crystal & symmetry & case & functional & wave-like tunneling fraction of the lattice thermal conductivity at 300 K from the Boltzmann transport equation in r2SCAN with the mass of one element altered [%] & four-phonon contribution to the total scattering rate of heat-carrying phonons at 300 K with one element's mass modified (BTE, r2SCAN) [%] & Λ_50 at 300 K (phonon BTE, r2SCAN, mass of one element changed) [nm] & lattice thermal conductivity along the a axis at 300 K from the Boltzmann transport equation in r2SCAN with the atomic mass of one element changed [W/(m K)] & b-axis lattice thermal conductivity at 300 K (BTE, r2SCAN) with the atomic mass of one element changed [W/(m K)] & lattice thermal conductivity along the c axis at 300 K (BTE, r2SCAN, one element's mass modified) [W/(m K)] \\
\hline
AgMgGaTe₃ & #8 & temperature: 300, mass of: Mg, mass: 107.9 & Boltzmann equation in r²SCAN+rVV10, with Mg's mass set to 107.9 & 3.72 & 26.4 & 41.6 & 1.64 & 2.29 & 1.65 \\